Calculated properties

Crystal; Symmetry; Case; Theory; Remark; Result
Mo3Al; Pm-3n, #223; vacancy-mediated Ag diffusion, occupying the Mo lattice site, associated with a missing Mo atom; r2SCAN; "not checked against measurements; an upper bound; activation energies built on it missed their lab check"; "migration barrier (along [010]) 3.72 eV; upper bound on the migration barrier (in all three dimensions) 4.18 eV; top of the highest hop in which the guest moves (above the lowest guest-vacancy pair) 2.45 eV"
a-InGaO (In:Ga = 1:5); -; "O atom (bonded to 3 Ga; 3.23 Å from the defect) at an O vacancy (charge +2; the missing O was bonded to 1 In and 2 Ga; nearest metals Ga at 2.2 Å, In at 2.3 Å, Ga at 2.7 Å, Ga at 2.9 Å and Ga at 3.3 Å)"; HSE06 on r²SCAN geometries; "such values missed their lab check; a learned potential made the glass"; quadrupole coupling C_Q of ¹⁷O 4.26 MHz